Computed values

amorphous InGaZnO4, O atom (bonded to 1 In, 1 Ga and 2 Zn; 3.97 Å from the defect) at an O vacancy holding two H (charge 0; as two H on metals; the missing O was bonded to 2 In and 1 Zn; nearest metals In at 2.0 Å, In at 2.4 Å, Zn at 3.2 Å, Ga at 3.3 Å and Ga at 3.6 Å); r²SCAN (remark: such values missed their lab check; a learned potential made the glass); electric quadrupole coupling constant C_Q of the O-17 nucleus: 2.89 MHz; EFG tensor asymmetry: 0.39